Simulation summary

With r2SCAN meta-GGA, we obtain for Mo2In2C (space group P6_3/mmc, #194) (biaxial ε∥ = +1%, (0001) plane) an electronic DOS in a window of about ±0.2 eV centered on the Fermi energy of 0.489 states/eV per atom, a strain energy of 2.703 meV atom⁻¹ and an average in-plane stress (σxx + σyy)/2 (tensile > 0) of 2.644 GPa.

Calculations on Pd4In (space group Imma, #74) (at the lattice parameters of Au4In) with HSE06 hybrid DFT yield an electronic DOS in a window of about ±0.2 eV centered on the Fermi energy of 0.564 states/eV per atom.

Calculations on Ta2RuPt (space group Cmmm, #65) with r2SCAN meta-GGA yield an electronic DOS in a window of about ±0.2 eV centered on the Fermi energy of 0.501 states/eV per atom.

Calculations on CrS (space group P6_3/mmc, #194) (biaxial ε∥ = +2.4%, (0001) plane) with HSE06 hybrid DFT yield an electronic DOS in a window of about ±0.2 eV centered on the Fermi energy of 0.560 states/eV per atom and a maximum local spin moment of 3.136 μB. When unstrained CrS (monoclinic, C2/c) is measured, the ordered moment is 3.4 μB (for Cr, neutron diffraction).

With r2SCAN meta-GGA, we obtain for V2Re2C3 (space group C2/m, #12) an electronic DOS in a window of about ±0.2 eV centered on the Fermi energy of 0.457 states/eV per atom.

Calculations on VPd3 (space group P6_3/mmc, #194) (biaxial ε∥ = +0.75%, (0001) plane) with rVV10 yield an electronic DOS in a window of about ±0.2 eV centered on the Fermi energy of 0.837 states/eV per atom, a spin polarisation in the vicinity of the Fermi level of 66.95 %, a maximum local spin moment of 1.087 μB, an E_MCA (positive: easy axis, negative: easy plane) of -0.092 meV atom⁻¹, a volumetric magnetocrystalline anisotropy Kmc (positive for easy axis, negative for easy plane) of -0.967 MJ/m³ and an orbital contribution to the magnetic moment of the most magnetic element of 0.002 μB.

Calculations on Pd2AuTe6 (space group P-31m, #162) with LDA (VWN) yield an electronic DOS in a window of about ±0.2 eV centered on the Fermi energy of 0.531 states/eV per atom.

With GGA-PBEsol, we obtain for Ba2PdHg3Ga4 (space group P-4m2, #115) an electronic DOS in a window of about ±0.2 eV centered on the Fermi energy of 0.486 states/eV per atom.

Calculations on ScNbCo4 (space group F-43m, #216) with GGA-PBEsol yield an electronic DOS in a window of about ±0.2 eV centered on the Fermi energy of 1.272 states/eV per atom.

With HSE12s, we obtain for Hf4BP3 (space group Pm-3m) an electronic DOS in a window of about ±0.2 eV centered on the Fermi energy of 0.234 states/eV per atom.

Calculations on La5P4Sb (space group C2/m, #12) (biaxial ε∥ = +1%, (001) plane) with r2SCAN meta-GGA yield an electronic DOS in a window of about ±0.2 eV centered on the Fermi energy of 0.085 states/eV per atom.

With GGA-PBEsol, we obtain for CsNaHgBi (space group R3m, #160) an electronic DOS in a window of about ±0.2 eV centered on the Fermi energy of 0.982 states/eV per atom and an average Fermi velocity of 2.216 10⁵ m/s.

With r2SCAN meta-GGA, we obtain for Mn2Mo3Pt2Ni3 (space group P4/mmm) (on the lattice of Mn2Fe3Pt2Ni3) (remark: doubtful) an electronic DOS in a window of about ±0.2 eV centered on the Fermi energy of 0.804 states/eV per atom, a spin polarisation in the vicinity of the Fermi level of -17.23 %, an arithmetic mean of the Voigt and Reuss shear moduli of 100.9 GPa, a modulus of elasticity (Hill average) of 271.4 GPa, an elastic modulus C11 of 437.1 GPa and an elastic modulus C12 of 149.7 GPa.

With vdW-DF-cx, we obtain for Y2Fe2In (space group Cmmm, #65) an electronic DOS in a window of about ±0.2 eV centered on the Fermi energy of 0.933 states/eV per atom.

With r2SCAN meta-GGA, we obtain for Nb2V3Mo (space group R-3m) (-1% biaxial strain in the (0001) plane) (remark: doubtful: the average over energy may be far from the value at the Fermi level itself, and can even change the other way) an electronic DOS in a window of about ±0.2 eV centered on the Fermi energy of 0.682 states/eV per atom.

With WC, we obtain for IrCu3Al6 (space group P3m1, #156) an electronic DOS in a window of about ±0.2 eV centered on the Fermi energy of 0.182 states/eV per atom.